Simulation summary

* CsPbClI2 (space group Pmmm): GGA-PBE lowest optical phonon frequency at Γ (imaginary shown as negative) -30.53 cm^-1